First-principles data

zircon (ZrSiO₄), defect pair of Al substituting for Si and Al substituting for Si, charge -1, spin 1/2, about Cs symmetry, nucleus: Zr with 8 O at 2.08 to 2.32 Å, 2.22 Å from the atom with the most spin / DD-PBE0 on HSE06 geometries (remark: this charge is never the stable one; the isotropic part is numerically unsure by about 3 MHz; the isotropic part lacks core polarization) / isotropic ⁹¹Zr hyperfine coupling a: 8.87 MHz
α-alumina, defect pair of Zr substituting for Al and an interstitial H atom, charge +1, spin 1/2, about C1 symmetry, nucleus: Zr with 1 H at 1.93 Å and 6 O at 1.99 to 2.14 Å, part of the defect, 1.93 Å from the atom with the most spin / PBEsol on HSE06 geometries (remark: this charge is never the stable one; the isotropic part is numerically unsure by about 3 MHz; the isotropic part lacks core polarization) / isotropic ⁹¹Zr hyperfine coupling a: -43.9 MHz
carbon (Fd3̄m, cubic), substitutional Zr impurity, charge +1, spin 1/2, about Cs symmetry, nucleus: Zr with 12 C at 1.90 to 2.65 Å, part of the defect, 1.9 Å from the atom with the most spin / PBEsol on HSE06 geometries (remark: the isotropic part is numerically unsure by about 3 MHz; the isotropic part lacks core polarization) / isotropic ⁹¹Zr hyperfine coupling a: 29.2 MHz
monoclinic ZrO2 (P21/c), F on O's site next to interstitial F, charge +1, spin 1/2, on the O site with 3 Zr at a mean 2.09 Å, about C1 symmetry, nucleus: Zr with 7 O at 2.06 to 2.32 Å and 1 F at 2.18 Å, 2.24 Å from the atom with the most spin / r2SCAN on HSE06 geometries (remark: the isotropic part is numerically unsure by about 3 MHz; the isotropic part lacks core polarization; in a test radical the isotropic part was over 25% off the all-electron value) / isotropic ⁹¹Zr hyperfine coupling a: 2.36 MHz
HfZrO4 (Pc), F on O's site next to Sc on Hf's site, polar orthorhombic phase, Hf and Zr in alternate (001) planes, charge -1, spin 1/2, on the O site with 2 Hf and 1 Zr at a mean 2.11 Å, about C1 symmetry, nucleus: Zr with 7 O at 2.06 to 2.26 Å, 3.52 Å from the atom with the most spin / PBEsol on HSE06 geometries (remark: hardly checked against measurements for such a metal; much of the isotropic part may be the PAW potential's error; the isotropic part is numerically unsure by about 3 MHz; the orbital term is left out, and may be large; the isotropic part lacks core polarization) / isotropic ⁹¹Zr hyperfine coupling a: -11.8 MHz
wurtzite AlN (P63mc), O on N's site next to Zr on Al's site, charge +1, spin 1/2, about Cs symmetry, nucleus: Zr with 4 N at 2.04 to 2.69 Å and 1 O at 2.20 Å, part of the defect and with the most spin / DD-PBE0 on HSE06 geometries (remark: hardly checked against measurements for such a metal; much of the isotropic part may be the PAW potential's error; the isotropic part is numerically unsure by about 3 MHz; the orbital term is left out, and may be large; the isotropic part lacks core polarization) / isotropic ⁹¹Zr hyperfine coupling a: 116 MHz
beta-gallium oxide, defect pair of Be substituting for Ga and Zr substituting for Ga, charge +1, spin 1/2, on the Ga site with 4 O at a mean 1.84 Å and the Ga site with 6 O at a mean 2.00 Å, about C1 symmetry, nucleus: Zr with 6 O at 2.02 to 2.16 Å, part of the defect, 4.69 Å from the atom with the most spin / DD-PBE0 on HSE06 geometries (remark: the isotropic part is numerically unsure by about 3 MHz; the isotropic part lacks core polarization) / isotropic ⁹¹Zr hyperfine coupling a: -0.10 MHz